compound  system  functional  remark  C_Q(¹⁷O) [MHz]  electric field gradient asymmetry parameter
a-InGaZnO4 obtained at a quenching rate of 270 K ps⁻¹  O atom (bonded to 1 Ga and 2 Zn; 3.80 Å from the defect) at an O vacancy holding two H (charge +2; as one H on metal and a hydroxyl; the missing O was bonded to 1 In, 1 Ga and 2 Zn; nearest metals Ga at 1.8 Å, Zn at 2.1 Å, In at 2.3 Å, Zn at 2.5 Å and Zn at 3.3 Å)  r2SCAN  such values missed their lab check; a learned potential made the glass  4.28  0.52